First-principles data

When a defect pair of substitutional Ca on the Al site and interstitial H (Ca_Al–H_i) in alpha-Al2O3 (charge 0, atom: Ca with 6 O at 2.07 to 2.37 Å, part of the defect) is calculated with HSE06 ΔSCF on r2SCAN geometries (remark: such values missed their lab check, which had only other elements), the Ca 2p binding energy minus that of calcium substituting for aluminum in charge state -1 is 0.69 eV.

We ran HSE06 ΔSCF on r2SCAN geometries on a defect pair of substitutional Ca on the Zr site and substitutional Ti on the Zr site (Ca_Zr–Ti_Zr) in m-ZrO2 (charge -2, atom: Ca with 7 O at 2.22 to 2.43 Å, part of the defect) (remark: such values missed their lab check, which had only other elements) and found that its Ca 2p binding energy minus that of calcium substituting for zirconium in charge state -2 is 0.27 eV.

When a defect pair of substitutional Ca on the Ga site and substitutional Ge on the Ga site (Ca_Ga–Ge_Ga) in β-Ga2O3 (charge 0, on the Ga site with 6 O at 1.94 to 2.07 Å and the Ga site with 4 O at 1.84 to 1.87 Å, atom: Ca with 6 O at 2.20 to 2.31 Å, part of the defect) is calculated with HSE06 ΔSCF on r2SCAN geometries (remark: such values missed their lab check, which had only other elements), the Ca 2p binding energy minus that of calcium substituting for gallium in charge state -1 is 0.48 eV.